Relaxed structures from a DFT study of these cases:
- Co(CO)3(NO) adsorbed on a full inhibitor layer of aniline (bound by aniline → C6H6N* + ½ H2; 5.4 per nm²) on bare Cu(111)
- the reaction Co(CO)3(NO) → Co(CO)2(NO)* + CO* at a full inhibitor layer of aniline (bound by aniline → C6H6N* + ½ H2; 5.4 per nm²) on bare Cu(111)
- the reaction Co(CO)3(NO) → Co(CO)3* + NO* at a full inhibitor layer of aniline (bound by aniline → C6H6N* + ½ H2; 5.4 per nm²) on bare Cu(111)
- Co(CO)3(NO) adsorbed on a full inhibitor layer of aniline (bound by aniline → C6H6N* + ½ H2; 5.4 per nm²), less one molecule per cell, on bare Cu(111)
- the reaction Co(CO)3(NO) → Co(CO)3* + NO* at a full inhibitor layer of aniline (bound by aniline → C6H6N* + ½ H2; 5.4 per nm²), less one molecule per cell, on bare Cu(111)
- the reaction Co(CO)3(NO) → Co(CO)2(NO)* + CO* at a full inhibitor layer of aniline (bound by aniline → C6H6N* + ½ H2; 5.4 per nm²), less one molecule per cell, on bare Cu(111)

They can include metastable forms and reference structures, such as a clean host or a free molecule. Learned potentials proposed many of the starting structures, and made any amorphous part.

A slab (C48Cu108H48N8), relaxed in r2SCAN+rVV10 with the first 54 atoms held:
212
Lattice="13.0813 0 0 -6.5407 11.3288 0 0 0 27.5" pbc="T T F"
Cu 2.907 0 6
Cu 7.267 0 6
Cu 11.628 0 6
Cu 0.727 1.259 6
Cu 5.087 1.259 6
Cu 9.448 1.259 6
Cu -1.454 2.518 6
Cu 2.907 2.518 6
Cu 7.267 2.518 6
Cu 0.727 3.776 6
Cu 5.087 3.776 6
Cu 9.448 3.776 6
Cu -1.454 5.035 6
Cu 2.907 5.035 6
Cu 7.267 5.035 6
Cu -3.634 6.294 6
Cu 0.727 6.294 6
Cu 5.087 6.294 6
Cu -1.454 7.553 6
Cu 2.907 7.553 6
Cu 7.267 7.553 6
Cu -3.634 8.811 6
Cu 0.727 8.811 6
Cu 5.087 8.811 6
Cu -5.814 10.07 6
Cu -1.453 10.07 6
Cu 2.907 10.07 6
Cu 1.454 0 8.055
Cu 5.814 0 8.055
Cu 10.174 0 8.055
Cu -0.727 1.259 8.055
Cu 3.634 1.259 8.055
Cu 7.994 1.259 8.055
Cu 1.454 2.518 8.055
Cu 5.814 2.518 8.055
Cu 10.174 2.518 8.055
Cu -0.727 3.776 8.055
Cu 3.634 3.776 8.055
Cu 7.994 3.776 8.055
Cu -2.907 5.035 8.055
Cu 1.454 5.035 8.055
Cu 5.814 5.035 8.055
Cu -0.727 6.294 8.055
Cu 3.634 6.294 8.055
Cu 7.994 6.294 8.055
Cu -2.907 7.553 8.055
Cu 1.454 7.553 8.055
Cu 5.814 7.553 8.055
Cu -5.087 8.811 8.055
Cu -0.727 8.811 8.055
Cu 3.634 8.811 8.055
Cu -2.907 10.07 8.055
Cu 1.454 10.07 8.055
Cu 5.814 10.07 8.055
Cu 8.683 0.006 10.055
Cu 6.536 1.218 10.088
Cu 2.179 1.283 10.132
Cu 10.902 1.263 10.081
Cu -0.011 2.482 10.127
Cu 4.346 2.505 10.084
Cu 8.729 2.538 10.093
Cu 6.486 3.75 10.094
Cu -2.172 3.774 10.114
Cu 2.17 3.789 10.109
Cu -0.032 5.044 10.123
Cu 4.319 5.003 10.136
Cu 8.75 5 10.13
Cu -2.212 6.241 10.148
Cu 2.178 6.316 10.119
Cu 6.562 6.272 10.082
Cu 0.01 7.533 10.126
Cu 4.362 7.536 10.076
Cu -2.19 8.783 10.069
Cu 2.171 8.798 10.073
Cu -0.038 10.046 10.125
Cu 4.388 10.035 10.062
Cu -4.349 10.054 10.106
Cu -6.515 11.325 10.088
Cu -2.223 11.304 10.123
Cu -4.35 7.537 10.152
Cu 6.536 8.739 10.163
Cu 7.263 4.925 12.048
Cu 5.126 6.248 12.043
Cu -1.454 7.491 12.028
Cu 2.917 10.156 11.967
Cu 5.093 11.326 12.045
Cu 5.093 1.226 12.054
Cu 9.421 1.226 12.064
Cu -1.434 2.512 12.145
Cu 7.267 2.458 12.07
Cu 0.72 3.749 12.055
Cu 3.04 7.672 12.133
Cu 7.26 10.016 12.054
Cu 2.831 0.082 12.184
Cu 2.97 2.619 12.159
Cu 2.835 5.18 12.183
Cu 9.4 6.232 12.223
Cu 0.671 6.285 12.192
Cu -3.615 8.797 12.164
Cu 0.789 8.793 12.155
Cu 5.152 8.812 12.244
Cu -1.546 10.037 12.15
Cu 0.679 11.308 12.222
Cu 0.705 1.241 12.262
Cu 5.116 3.75 12.261
Cu 9.456 3.688 12.256
Cu 7.268 7.445 12.293
N 10.912 3.473 13.684
H -1.902 4.453 13.772
N 1.804 6.022 13.816
N 3.884 8.611 13.847
N -2.625 9.395 13.837
N 0.581 10.058 13.768
N 1.847 0.771 13.885
N 3.946 3.321 13.856
N 8.386 6.796 13.946
H -1.514 6.905 14
H 2.187 6.943 14.025
H 3.461 9.524 14.02
H -0.301 9.585 13.967
H 3.459 4.177 14.113
H 7.192 4.35 14.061
H 7.094 9.722 14.071
H 5.282 0.965 14.228
H 2.315 1.627 14.174
H 0.713 3.592 14.249
H -3.05 10.264 14.155
H 11.635 0.951 14.281
H -4.254 7.657 14.261
H 4.9 6.175 14.381
H 8.375 0.989 14.478
C 1.517 0.078 15.044
C 10.95 2.879 14.961
C 7.553 4.745 15.014
C 1.505 5.441 15.047
C -1.668 7.417 14.959
C -2.241 8.698 14.987
C -5.675 10.17 15.019
C 1.105 10.371 15.031
C 4.984 1.488 15.14
C 4.307 2.711 15.062
C 8.162 6.012 15.056
C 4.229 8.109 15.079
C 11.379 1.557 15.151
C 0.954 4.161 15.153
C 4.732 6.813 15.25
C 8.243 0.279 15.293
H 0.434 8.536 15.914
H 6.927 2.986 16.045
H 10.292 4.637 15.983
C 10.65 3.625 16.107
C 7.391 3.959 16.146
H -0.869 5.777 16.07
C -1.304 6.764 16.127
H 6.553 8.57 16.08
C 0.894 9.495 16.107
H 3.659 9.912 16.12
H 3.383 4.243 16.242
C 1.771 6.136 16.24
H 2.168 7.14 16.188
C 4.033 8.902 16.242
C 7.11 9.499 16.189
C 1.859 0.59 16.31
C 3.954 3.327 16.275
C 8.581 6.467 16.346
C -2.447 9.275 16.252
H -2.908 10.251 16.309
C 5.302 0.933 16.371
C 11.559 1.038 16.423
H 2.378 1.536 16.368
H 0.282 2.611 16.442
C 0.704 3.601 16.392
H -3.921 7.379 16.417
H -0.723 11.315 16.405
H 11.929 0.027 16.532
C 4.952 6.301 16.526
C 8.538 0.652 16.594
H 5.186 5.25 16.631
H 8.932 1.641 16.773
Cu 6.787 6.942 17.193
C 10.846 3.109 17.38
C 7.805 4.398 17.399
C -1.492 7.363 17.369
C -2.072 8.626 17.418
C 1.209 9.867 17.403
C -5.642 10.015 17.438
C 4.296 2.781 17.501
C 1.516 5.57 17.478
C 8.409 5.659 17.5
C 4.292 8.422 17.5
C -4.989 11.242 17.479
C 4.976 1.572 17.562
C 11.315 1.813 17.552
C 0.981 4.291 17.567
C 4.773 7.106 17.684
C 1.756 11.121 17.66
H 10.64 3.737 18.24
H 1.013 9.171 18.212
H 7.687 3.766 18.271
H -1.189 6.845 18.271
H 7.175 9.488 18.349
H 1.833 0.356 18.429
H 4.002 3.302 18.407
H 8.864 5.984 18.432
H 1.73 6.145 18.374
H -2.24 9.122 18.369
H 4.114 9.063 18.357
H 5.247 1.123 18.511
H 11.486 1.406 18.542
H 0.772 3.833 18.527
H 8.524 0.104 18.673
H 4.768 6.649 18.669

A slab (C51CoCu108H48N9O4, net moment 0.9 μB), relaxed in r2SCAN+rVV10 with the first 54 atoms held:
221
Lattice="13.0813 0 0 -6.5407 11.3288 0 0 0 30" pbc="T T F"
Cu 2.907 0 6
Cu 7.267 0 6
Cu 11.628 0 6
Cu 0.727 1.259 6
Cu 5.087 1.259 6
Cu 9.448 1.259 6
Cu -1.454 2.518 6
Cu 2.907 2.518 6
Cu 7.267 2.518 6
Cu 0.727 3.776 6
Cu 5.087 3.776 6
Cu 9.448 3.776 6
Cu -1.454 5.035 6
Cu 2.907 5.035 6
Cu 7.267 5.035 6
Cu -3.634 6.294 6
Cu 0.727 6.294 6
Cu 5.087 6.294 6
Cu -1.454 7.553 6
Cu 2.907 7.553 6
Cu 7.267 7.553 6
Cu -3.634 8.811 6
Cu 0.727 8.811 6
Cu 5.087 8.811 6
Cu -5.814 10.07 6
Cu -1.453 10.07 6
Cu 2.907 10.07 6
Cu 1.454 0 8.056
Cu 5.814 0 8.056
Cu 10.174 0 8.056
Cu -0.727 1.259 8.056
Cu 3.634 1.259 8.056
Cu 7.994 1.259 8.056
Cu 1.454 2.518 8.056
Cu 5.814 2.518 8.056
Cu 10.174 2.518 8.056
Cu -0.727 3.776 8.056
Cu 3.634 3.776 8.056
Cu 7.994 3.776 8.056
Cu -2.907 5.035 8.056
Cu 1.454 5.035 8.056
Cu 5.814 5.035 8.056
Cu -0.727 6.294 8.056
Cu 3.634 6.294 8.056
Cu 7.994 6.294 8.056
Cu -2.907 7.553 8.056
Cu 1.454 7.553 8.056
Cu 5.814 7.553 8.056
Cu -5.087 8.811 8.056
Cu -0.727 8.811 8.056
Cu 3.634 8.811 8.056
Cu -2.907 10.07 8.056
Cu 1.454 10.07 8.056
Cu 5.814 10.07 8.056
Cu 8.683 0.006 10.058
Cu 6.532 1.217 10.088
Cu 2.179 1.282 10.135
Cu 10.904 1.26 10.081
Cu -0.007 2.483 10.124
Cu 4.346 2.505 10.085
Cu 8.729 2.538 10.093
Cu -2.172 3.775 10.11
Cu 2.169 3.788 10.11
Cu 6.49 3.752 10.091
Cu -0.031 5.044 10.125
Cu 4.321 5.007 10.135
Cu 8.751 4.999 10.128
Cu -2.21 6.241 10.15
Cu 2.179 6.316 10.118
Cu 6.558 6.272 10.085
Cu 0.01 7.534 10.13
Cu 4.365 7.538 10.077
Cu 8.728 7.533 10.147
Cu -2.191 8.78 10.07
Cu 2.168 8.797 10.075
Cu -0.039 10.044 10.125
Cu 4.386 10.037 10.06
Cu -4.351 10.053 10.108
Cu -6.516 11.322 10.091
Cu -2.225 11.305 10.124
Cu 6.541 8.743 10.165
Cu 7.267 4.926 12.049
Cu -1.451 7.491 12.036
Cu 2.913 10.158 11.97
Cu 5.09 11.325 12.048
Cu 5.091 1.225 12.061
Cu 9.421 1.228 12.068
Cu -1.43 2.507 12.134
Cu 7.269 2.454 12.062
Cu 0.716 3.751 12.063
Cu 5.122 6.248 12.053
Cu 3.038 7.667 12.131
Cu -1.553 10.039 12.146
Cu 7.265 10.019 12.07
Cu 2.828 0.085 12.194
Cu 2.965 2.616 12.165
Cu 5.119 3.748 12.238
Cu 2.834 5.175 12.179
Cu 9.408 6.236 12.223
Cu 0.678 6.292 12.194
Cu -3.621 8.79 12.154
Cu 0.787 8.796 12.169
Cu 5.157 8.822 12.232
Cu 0.676 11.31 12.219
Cu 0.698 1.241 12.263
Cu 9.464 3.69 12.254
Cu 7.261 7.445 12.294
N 10.922 3.466 13.66
N 3.949 3.342 13.814
H -1.886 4.443 13.756
N 1.828 6.023 13.793
N 3.893 8.621 13.773
N -2.637 9.387 13.802
N 0.547 10.062 13.752
N 1.81 0.763 13.876
H 7.218 4.29 13.934
N 8.361 6.781 13.881
H -1.527 6.88 13.951
H 2.234 6.934 14.008
H 3.412 9.503 13.961
H -0.352 9.626 13.959
H 3.497 4.217 14.078
H 7.087 9.691 14.095
H -3.077 10.242 14.139
H 5.154 0.917 14.206
H 2.271 1.622 14.17
H 0.715 3.602 14.248
H -4.31 7.641 14.238
H 11.676 0.948 14.271
H 5.115 6.272 14.374
H 8.328 0.999 14.481
C 10.952 2.867 14.941
C 7.556 4.683 14.901
C -1.683 7.393 14.912
C -2.257 8.669 14.95
C 1.498 0.062 15.05
C 4.313 2.737 15.029
C 1.535 5.444 15.033
C 8.121 5.959 14.994
C 4.281 8.153 15.037
C -5.668 10.14 15.04
C 1.076 10.372 15.024
C 4.92 1.481 15.114
C 11.397 1.553 15.136
C 0.971 4.173 15.146
C 4.883 6.908 15.232
C 8.204 0.28 15.29
H 6.95 2.89 15.889
H 10.236 4.617 15.945
H 0.413 8.524 15.889
C 7.382 3.874 16.012
H -0.887 5.745 16.018
H 3.582 9.929 16.026
C 10.625 3.617 16.075
C -1.327 6.73 16.077
C 0.864 9.487 16.089
C 4.043 3.414 16.228
H 3.57 4.385 16.186
C 1.827 6.145 16.214
H 2.26 7.134 16.151
H 6.744 8.453 16.16
C 4.022 8.949 16.163
C -2.469 9.24 16.213
C 7.199 9.431 16.21
C 1.858 0.593 16.3
C 5.247 0.937 16.348
H 2.352 1.554 16.344
C 8.473 6.402 16.279
H -2.927 10.217 16.271
C 11.57 1.038 16.413
C 0.72 3.624 16.391
H -4.171 7.384 16.396
H -0.821 11.297 16.393
H 11.949 0.031 16.531
H 0.284 2.641 16.452
C 5.179 6.465 16.513
C 8.508 0.644 16.593
H 5.641 5.499 16.644
H 8.9 1.632 16.779
C 7.739 4.33 17.276
C -1.535 7.317 17.32
C 10.815 3.109 17.351
C 8.278 5.605 17.398
C 4.299 8.49 17.439
C -2.111 8.58 17.377
C 1.182 9.851 17.387
C -5.511 9.967 17.44
C 4.98 1.622 17.528
C 11.304 1.821 17.531
C 4.373 2.87 17.456
C 1.571 5.591 17.457
C -4.926 11.226 17.476
C 1.015 4.322 17.557
C 4.876 7.241 17.628
C 1.729 11.103 17.65
H 7.592 3.697 18.143
H 10.579 3.734 18.206
H -1.257 6.788 18.223
H 0.989 9.15 18.192
H 1.813 6.162 18.347
H -2.296 9.058 18.331
H 4.048 9.124 18.283
H 7.423 9.386 18.346
H 1.92 0.341 18.418
H 4.156 3.433 18.356
H 8.565 5.988 18.371
H 5.25 1.185 18.482
H 11.467 1.427 18.526
H 0.808 3.876 18.522
H 5.095 6.866 18.623
H 8.498 0.078 18.665
O 5.798 4.53 20.046
O -3.553 8.047 20.363
C 5.501 10.063 20.45
O 4.921 11.034 20.365
N 6.427 5.349 20.591
Cu 6.325 8.513 20.721
C 8.607 7.466 20.751
Co 7.227 6.569 21.347
C 6.749 7.219 22.907
O 6.424 7.64 23.928

A slab (C51CoCu108H48N9O4), relaxed in r2SCAN+rVV10 with the first 54 atoms held:
221
Lattice="13.0813 0 0 -6.5407 11.3288 0 0 0 30" pbc="T T F"
Cu 2.907 0 6
Cu 7.267 0 6
Cu 11.628 0 6
Cu 0.727 1.259 6
Cu 5.087 1.259 6
Cu 9.448 1.259 6
Cu -1.454 2.518 6
Cu 2.907 2.518 6
Cu 7.267 2.518 6
Cu 0.727 3.776 6
Cu 5.087 3.776 6
Cu 9.448 3.776 6
Cu -1.454 5.035 6
Cu 2.907 5.035 6
Cu 7.267 5.035 6
Cu -3.634 6.294 6
Cu 0.727 6.294 6
Cu 5.087 6.294 6
Cu -1.454 7.553 6
Cu 2.907 7.553 6
Cu 7.267 7.553 6
Cu -3.634 8.811 6
Cu 0.727 8.811 6
Cu 5.087 8.811 6
Cu -5.814 10.07 6
Cu -1.453 10.07 6
Cu 2.907 10.07 6
Cu 1.454 0 8.056
Cu 5.814 0 8.056
Cu 10.174 0 8.056
Cu -0.727 1.259 8.056
Cu 3.634 1.259 8.056
Cu 7.994 1.259 8.056
Cu 1.454 2.518 8.056
Cu 5.814 2.518 8.056
Cu 10.174 2.518 8.056
Cu -0.727 3.776 8.056
Cu 3.634 3.776 8.056
Cu 7.994 3.776 8.056
Cu -2.907 5.035 8.056
Cu 1.454 5.035 8.056
Cu 5.814 5.035 8.056
Cu -0.727 6.294 8.056
Cu 3.634 6.294 8.056
Cu 7.994 6.294 8.056
Cu -2.907 7.553 8.056
Cu 1.454 7.553 8.056
Cu 5.814 7.553 8.056
Cu -5.087 8.811 8.056
Cu -0.727 8.811 8.056
Cu 3.634 8.811 8.056
Cu -2.907 10.07 8.056
Cu 1.454 10.07 8.056
Cu 5.814 10.07 8.056
Cu 8.687 -0.001 10.062
Cu 6.537 1.214 10.086
Cu 2.176 1.276 10.129
Cu 10.907 1.269 10.087
Cu -0.01 2.487 10.129
Cu 4.348 2.504 10.084
Cu 8.734 2.535 10.093
Cu 6.5 3.745 10.095
Cu -2.169 3.781 10.108
Cu 2.163 3.768 10.073
Cu 4.361 5.008 10.076
Cu 8.751 5.003 10.13
Cu 2.16 6.324 10.118
Cu 6.561 6.274 10.088
Cu 0.011 7.533 10.139
Cu 4.346 7.538 10.102
Cu 8.722 7.536 10.147
Cu -2.189 8.774 10.074
Cu 2.174 8.792 10.085
Cu -4.357 10.049 10.107
Cu -0.041 10.045 10.118
Cu 4.386 10.039 10.06
Cu -6.519 11.324 10.091
Cu -2.227 11.3 10.119
Cu -0.027 5.058 10.16
Cu -2.215 6.244 10.151
Cu 6.525 8.738 10.17
Cu 11.627 0.002 12.049
Cu 2.896 5.099 12.008
Cu 5.116 6.234 12.049
Cu -1.44 7.468 12.045
Cu 2.92 10.138 11.974
Cu 5.092 1.22 12.051
Cu 9.426 1.222 12.068
Cu -1.423 2.541 12.145
Cu 7.273 2.451 12.067
Cu 0.759 3.763 12.065
Cu 7.266 4.924 12.055
Cu -3.625 8.789 12.146
Cu 0.78 8.809 12.139
Cu -1.548 10.032 12.145
Cu 7.242 10.013 12.064
Cu 2.816 0.084 12.179
Cu 2.963 2.6 12.156
Cu 5.118 3.742 12.238
Cu 9.466 3.691 12.24
Cu 9.396 6.245 12.23
Cu 2.993 7.569 12.224
Cu 5.112 8.807 12.249
Cu 0.675 11.303 12.218
Cu 0.696 1.25 12.264
Cu 0.763 6.278 12.283
Cu 7.244 7.447 12.296
N 10.96 3.535 13.685
N 3.895 3.376 13.815
H -1.955 4.538 13.752
N 3.812 8.603 13.792
N -2.674 9.427 13.795
N 0.54 10.057 13.77
N 1.817 0.792 13.885
N 8.357 6.823 13.9
H 7.259 4.325 13.993
H 3.331 9.491 13.957
H -0.334 9.574 13.974
H 3.424 4.246 14.062
H -1.657 6.904 14.1
H 7.044 9.758 14.075
H -3.107 10.301 14.087
H 5.107 0.961 14.235
H 2.29 1.646 14.173
N 1.213 6.493 14.167
H -4.319 7.694 14.235
H 11.827 1.091 14.295
H 0.42 3.965 14.331
H 8.34 1.008 14.42
H 1.557 7.43 14.371
H 4.986 6.257 14.453
C 4.302 2.81 15.029
C 10.998 2.966 14.962
C 7.557 4.749 14.959
C 8.109 6.034 15.029
C -1.783 7.477 15.024
C -2.312 8.772 14.979
C -5.707 10.189 15.027
C 1.049 10.414 15.029
C 1.493 0.094 15.051
C 4.913 1.555 15.132
C 4.193 8.169 15.068
C 11.5 1.664 15.162
C 8.204 0.32 15.253
C 0.804 4.39 15.26
C 1.247 5.74 15.264
C 4.783 6.923 15.294
H 6.943 2.98 15.98
H 10.107 4.639 15.975
H 0.326 8.63 15.974
H 3.556 9.994 16.008
C 10.571 3.669 16.095
C 7.364 3.971 16.088
H 6.646 8.511 16.117
C 0.818 9.58 16.132
C 4.083 3.524 16.216
H 3.625 4.502 16.152
H -1.038 5.895 16.249
C -1.435 6.9 16.237
C 3.978 9.01 16.172
C -2.502 9.435 16.2
C 7.126 9.476 16.186
H -2.932 10.424 16.186
C 1.87 0.591 16.313
H 0.57 2.578 16.323
C 8.439 6.509 16.312
H 5.745 0.078 16.428
C 5.279 1.049 16.371
C 11.645 1.124 16.425
H 2.436 1.513 16.368
C 0.854 3.618 16.388
H -4.218 7.499 16.414
H 12.054 0.129 16.536
C 8.513 0.722 16.541
C 1.72 6.262 16.516
H 2.086 7.281 16.545
C 5.125 6.536 16.581
H 8.905 1.716 16.687
H 5.597 5.579 16.732
C 7.691 4.46 17.349
C 4.466 3.021 17.447
C 10.669 3.106 17.373
C 8.228 5.739 17.447
C -1.585 7.595 17.43
C -2.141 8.866 17.405
C -5.594 9.99 17.428
C 1.156 9.978 17.415
C 5.059 1.768 17.54
C 4.295 8.604 17.457
C -4.957 11.222 17.478
C 11.247 1.841 17.554
C 1.333 4.126 17.645
C 1.778 5.497 17.638
C 1.731 11.225 17.633
C 4.872 7.358 17.674
H 2.029 3.416 18.143
H 10.103 3.566 18.174
H 7.517 3.852 18.23
H 0.953 9.31 18.246
H 4.315 3.627 18.336
H 4.106 9.28 18.285
H -2.285 9.429 18.321
H 7.283 9.426 18.331
H 1.896 0.308 18.428
Cu -0.595 4.019 18.361
H 8.488 6.156 18.415
H -1.253 7.161 18.362
H 5.363 1.358 18.496
H 11.258 1.371 18.528
H 2.213 5.919 18.537
H 8.511 0.231 18.636
H 5.145 7.035 18.672
C -1.456 5.147 19.551
Co 1.288 3.162 19.875
N 2.48 2.063 20.126
C -0.272 2.539 20.361
O -1.878 5.65 20.478
O 3.242 1.326 20.597
C 1.476 4.636 20.822
O -1.197 2.078 20.87
O 1.581 5.532 21.529

A slab (C45CoCu108H42N8O4), relaxed in r2SCAN+rVV10 with the first 54 atoms held:
208
Lattice="13.0813 0 0 -6.5407 11.3288 0 0 0 30" pbc="T T F"
Cu 2.907 0 6
Cu 7.267 0 6
Cu 11.628 0 6
Cu 0.727 1.259 6
Cu 5.087 1.259 6
Cu 9.448 1.259 6
Cu -1.454 2.518 6
Cu 2.907 2.518 6
Cu 7.267 2.518 6
Cu 0.727 3.776 6
Cu 5.087 3.776 6
Cu 9.448 3.776 6
Cu -1.454 5.035 6
Cu 2.907 5.035 6
Cu 7.267 5.035 6
Cu -3.634 6.294 6
Cu 0.727 6.294 6
Cu 5.087 6.294 6
Cu -1.454 7.553 6
Cu 2.907 7.553 6
Cu 7.267 7.553 6
Cu -3.634 8.811 6
Cu 0.727 8.811 6
Cu 5.087 8.811 6
Cu -5.814 10.07 6
Cu -1.453 10.07 6
Cu 2.907 10.07 6
Cu 1.454 0 8.056
Cu 5.814 0 8.056
Cu 10.174 0 8.056
Cu -0.727 1.259 8.056
Cu 3.634 1.259 8.056
Cu 7.994 1.259 8.056
Cu 1.454 2.518 8.056
Cu 5.814 2.518 8.056
Cu 10.174 2.518 8.056
Cu -0.727 3.776 8.056
Cu 3.634 3.776 8.056
Cu 7.994 3.776 8.056
Cu -2.907 5.035 8.056
Cu 1.454 5.035 8.056
Cu 5.814 5.035 8.056
Cu -0.727 6.294 8.056
Cu 3.634 6.294 8.056
Cu 7.994 6.294 8.056
Cu -2.907 7.553 8.056
Cu 1.454 7.553 8.056
Cu 5.814 7.553 8.056
Cu -5.087 8.811 8.056
Cu -0.727 8.811 8.056
Cu 3.634 8.811 8.056
Cu -2.907 10.07 8.056
Cu 1.454 10.07 8.056
Cu 5.814 10.07 8.056
Cu 6.537 1.206 10.101
Cu 10.894 1.226 10.068
Cu 2.173 1.276 10.119
Cu -0.004 2.481 10.102
Cu 4.352 2.496 10.086
Cu 8.712 2.514 10.062
Cu 2.173 3.773 10.103
Cu 6.492 3.753 10.097
Cu 10.904 3.76 10.067
Cu 4.317 5.001 10.13
Cu 8.732 5.038 10.09
Cu 0.009 5.056 10.084
Cu -2.21 6.293 10.106
Cu 2.186 6.311 10.131
Cu 6.552 6.282 10.089
Cu 4.355 7.536 10.091
Cu -2.183 8.799 10.081
Cu 2.171 8.794 10.11
Cu 4.387 10.024 10.089
Cu -4.362 10.056 10.115
Cu -6.523 11.315 10.1
Cu -2.225 11.305 10.129
Cu 2.15 11.32 10.071
Cu -4.358 7.563 10.156
Cu 0.029 7.557 10.161
Cu 6.526 8.742 10.174
Cu -0.026 10.049 10.154
Cu 7.263 4.941 12.049
Cu 5.108 6.227 12.046
Cu 2.943 10.134 12.008
Cu 5.102 1.211 12.072
Cu 9.452 1.271 12.078
Cu 7.285 2.473 12.061
Cu 11.596 2.487 12.097
Cu 2.952 2.576 12.148
Cu 0.672 3.736 12.057
Cu 9.465 3.737 12.089
Cu -1.477 5.005 12.062
Cu -1.428 7.515 12.08
Cu 7.227 9.996 12.087
Cu 5.084 11.317 12.086
Cu 2.79 0.087 12.174
Cu 0.663 1.269 12.244
Cu 5.111 3.74 12.236
Cu 2.795 5.094 12.175
Cu -3.598 6.266 12.23
Cu 0.693 6.319 12.243
Cu 2.986 7.599 12.173
Cu -3.589 8.828 12.177
Cu -1.498 10.05 12.17
Cu 7.27 0.002 12.255
Cu 7.299 7.417 12.289
Cu 0.792 8.836 12.262
Cu 5.13 8.76 12.292
N 1.781 0.76 13.847
N 3.98 3.266 13.803
N -2.613 9.624 13.803
H 8.306 4.12 13.877
H -0.575 4.194 13.949
N 1.641 5.762 13.886
N 8.509 6.823 13.889
N 3.975 8.201 13.853
N 0.761 10.169 13.874
H 5.375 5.847 14.041
H -5.433 9.491 14.002
H -3.073 10.508 14.026
H 9.578 0.296 14.081
H 3.375 4.032 14.104
H 2.196 1.616 14.206
H 6.302 1.924 14.239
H 2.279 6.474 14.233
H -4.281 7.732 14.241
H 3.519 9.051 14.182
H -0.166 9.899 14.198
H -1.452 7.21 14.3
C 1.161 0.11 14.927
C -0.096 4.354 14.92
C 8.436 4.569 14.87
C -5.709 10.082 14.881
C 4.404 2.625 14.985
C 1.043 5.167 15.003
C 8.509 5.959 14.996
C 5.035 6.278 14.989
C 4.329 7.485 15.01
C -2.266 9.073 15.046
C 1.52 10.412 15.028
C 2.676 11.206 15.023
C 5.629 1.963 15.097
C -1.668 7.815 15.185
H 8.505 2.653 15.809
H -1.583 3.201 15.93
H 6.593 8.372 15.9
C 8.533 3.725 15.965
C -0.681 3.792 16.044
C 6.811 9.43 15.969
C 0.886 0.8 16.116
H 10.782 0.804 16.147
C 3.608 2.723 16.134
H 2.673 3.263 16.071
H 5.932 4.69 16.108
H -2.984 10.795 16.13
C 9.885 0.196 16.198
H 1.102 1.856 16.174
C 5.37 5.614 16.161
C -2.54 9.808 16.214
C 6.048 1.456 16.319
C 1.574 5.39 16.285
C 8.643 6.474 16.295
C 3.976 8 16.266
H 3.449 8.94 16.314
H 0.212 9.279 16.306
C 1.087 9.914 16.27
H 7.022 0.998 16.396
H 2.454 6.011 16.392
C -1.382 7.302 16.441
H 8.716 7.547 16.436
H -0.955 6.314 16.523
C 6.566 10.122 17.148
C 0.337 0.148 17.209
C 8.672 4.251 17.244
C 4.021 2.202 17.35
C -0.131 4.007 17.305
C 1.003 4.81 17.407
C 8.716 5.634 17.394
C 5.011 6.14 17.399
C 4.313 7.342 17.438
C 1.736 10.26 17.445
C 2.866 11.076 17.424
C 5.252 1.568 17.453
C -2.244 9.292 17.466
C -1.665 8.033 17.589
H 6.135 9.609 17.999
H 0.147 0.713 18.116
H 8.746 3.595 18.103
H 3.376 2.308 18.217
H -0.586 3.565 18.183
H 9.919 0.009 18.342
H 5.284 5.619 18.308
H -2.469 9.886 18.345
H 5.599 1.172 18.4
H 1.463 4.991 18.371
H 8.828 6.071 18.379
H 4.021 7.781 18.386
H 1.355 9.875 18.384
H -1.444 7.618 18.566
O 1.47 7.566 19.88
O -2.412 5.068 20.109
C 0.966 6.716 20.45
O 1.635 3.01 20.551
C -1.385 5.207 20.584
C 1.075 3.954 20.867
Co 0.193 5.411 21.391
N 0.136 5.646 23.01
O 0.106 5.797 24.15
